Calculated properties

crystal	space group	system	functional	result	measured
α-CsCl	Pm-3m	-	DFT (r2SCAN)	calculated energy gap 5.91 eV	band gap 8.4 eV (approximate, exciton absorption not clearly separated, optical absorption)
zincblende CdS	-	-	GW (G0W0@PBE)	calculated energy gap 1.90 eV	band gap 2.42 eV (sphalerite, 298 K)
Cu2SSe	P3m1	-1% uniaxial strain along [11-20]	rev-vdW-DF2	density of states within about 0.4 eV of the Fermi energy 0.329 states/eV per atom; E_strain 0.387 meV atom⁻¹; uniaxial stress (tension positive) -0.681 GPa	-
LaRuFe2O6	R3	-	SevenNet-l3i5 (machine-learned potential)	shear modulus (VRH average) 41.11 GPa; isotropic Young's modulus in the Voigt–Reuss–Hill (VRH) scheme 112.1 GPa; C11 214.8 GPa; C12 127.1 GPa; C13 103.7 GPa; C33 157.1 GPa	-
cubic BaTiO3	-	-	DFT (PBEsol)	incompressibility 179 GPa	bulk modulus 200 GPa (cubic perovskite)
ZrSi3C2Ge2	R3m	-	PET-OMat-S (machine-learned potential)	cell volume per atom 15.2 Å³ per atom	-
MnGeO3	R3c	biaxially strained by -1.2% in the (0001) plane	RPBE	maximum spin magnetic moment on a single atom 4.403 Bohr magnetons	unstrained MnGeO3 (orthopyroxene (enstatite type), Pbca): ordered moment 4.04 μB (for Mn, 4.2 K, second Mn sublattice, neutron diffraction)
NaLaS2	I4_1/amd	orthorhombic Fdd2 starting geometry	DFT (PBEsol)	volumetric mass density 3.789 g cm⁻³; average nearest-neighbor distance ⟨dNN⟩ 2.854 Å; unit cell dimension a 5.731 Å; length of lattice vector c 12.06 Å; min. NN distance for La 2.849 Å	-